Task: estimate the r2SCAN ΔSCF on r2SCAN+rVV10 geometries result for a surface Cu atom (bonded to 9 Cu, and to Cl of the adsorbate; level with the adsorbate-free surface's top heavy atom; one of 4 alike) beside intact adsorbed MoCl5 on pristine copper (111) substrate (coverage 1.14 per nm²) (remark: its lab check passed, but had no case like this; may include a change of magnetic state).
Answer: core-level Cu 2p3/2 binding energy (from the Fermi level, calibrated to one measured line) 932.59 eV, core-level Cu 2p3/2 binding-energy shift (relative to the substrate's own line) -0.21 eV and final-state (screening) part of the Cu 2p3/2 shift (relative to the substrate's own line) 0.14 eV